crystal  space group  system  method  remark  result
KCa2O6I  R3  neutral Ca-on-I antisite, 40-atom cell  HSE06 hybrid DFT  -  computed highest occupied to lowest unoccupied eigenvalue gap 0.533 eV; total spin moment m$_{s}$ of the cell 5 Bohr magnetons; maximum atom-resolved spin moment 1.014 Bohr magnetons
Sc$_{2}$MnS$_{4}$  I4$_{1}$/amd, tetragonal  In substituting for Sc (InSc), site fraction 1/8  DFT-LDA  not the ground state  total spin moment m$_{s}$ of the cell 20 Bohr magnetons; maximum atom-resolved spin moment 4.323 Bohr magnetons
WMo$_{3}$Se$_{6}$Te$_{2}$  Pm, monoclinic  neutral W antisite on the Te site (WTe) (next to 2 Mo and 1 W), calculated in a cell of 24 atoms  HSE06 hybrid DFT  -  computed max. energy gap near E$_{F}$ 0.449 eV; computed highest occupied to lowest unoccupied eigenvalue gap 0.000 eV
Sc$_{5}$SiS$_{4}$  I4/m, tetragonal  -  WC  -  mean density of states in a window of roughly ±0.2 eV centred on E$_{F}$ 0.440 states/eV per atom
LaCu$_{2}$F$_{6}$  C2/m, monoclinic  -  r2SCAN meta-GGA  -  min. internuclear distance 1.950 Å
zeta′-Au$_{5}$Sn  -  vanadium substituting for Sn, site fraction 1/4  DFT (PBEsol)  doubtful  substitution energy 0.68 eV
D022 NbAl$_{3}$  -  Zn substituting for Nb (ZnNb), site fraction 1/9  r2SCAN+SOC  -  substitution energy 3.21 eV
La$_{3}$GaO$_{6}$  Cmc2$_{1}$, orthorhombic  H substituting for O (HO) (site 1 of 4), site fraction 1/24  r2SCAN meta-GGA  -  total spin moment m$_{s}$ of the cell 1 Bohr magnetons; maximum atom-resolved spin moment 0.087 Bohr magnetons